DFT results

CuSeCN in P6₃mc / r²SCAN, averaged at 300 K / direction-averaged hole mass 0.86 m_e
KSeO₂F in Pc / r2SCAN / V/N 17.5 Å3/atom
BaAuSb₂ in P4/nmm / r²SCAN+rVV10 / V/N 30.1 Å3/atom
AgAsS₂ in Cmc2₁ / r2SCAN / electronic contribution to the dielectric constant 10.25